Compound; System; Method; Remark; Energy barrier for the surface reaction from the adsorbed initial state [eV]; E_TS − E(gas-phase reactant) [eV]
reaction Mo((CH3)3CN)2(N(CH3)2)2* → Mo(CH3C(CH2)(CH3)N)((CH3)3CN)(N(CH3)2)2* + H* on Mo(110) precovered with 14.3 Zn per nm²; in-plane cell area 1.75 nm²; optB88-vdW//rev-vdW-DF2; the same calculation in rev-vdW-DF2 missed its lab check on clean surfaces' barriers; 1.93; 0.50